We ran r2SCAN on Hf2NbO6 [P21/c] and found that its calculated density is 8.86 g/cc, its energy relative to the most stable decomposition products is 26 meV/atom, its cohesive energy per atom is 7.46 eV/atom and its D(EF) is 0.04 per eV per atom.
We ran r2SCAN on Fe4PS7 [R3, rhombohedral] (remark: the magnetic order is undecided) and found that its site magnetic moment (max.) is 1.22 μ_B, its net magnetization is 0.07 T and its energy advantage of parallel spin alignment over the best alternative arrangement is 1 meV per magnetic atom.